The initial uptake of tricarbonyl(2,3-dimethylbutadiene)ruthenium after the inhibitor (dimethylamino)trimethylsilane (100 Pa; a layer with a one-molecule gap in each cell wherever it stays) on pair of bare Ru(0001) and, as its reference, amorphous SiO₂ with 4.1 OH/nm² (precursor pressure of 10 Pa) was studied in transition-state theory on optB88-vdW//r²SCAN+rVV10 (no better than guessing on published processes) (remark: r2SCAN+rVV10 missed its lab check on sticking probabilities; first steps on ideal surfaces, not a film's selectivity; one patch of a glass that a learned potential made; the limits are for a further step that takes 1 s or no time; the slab has a lower form; this approach missed its lab check on selectivity; uptake on Ru(0001) may be too high; uptake on SiO2 is rough), where its lower limit of log10 of the uptake rate on Ru(0001) over that on SiO2 (250 °C) equals 20.6 and its upper limit of log10 of the uptake rate on Ru(0001) over that on SiO2 (250 °C) equals 22.0.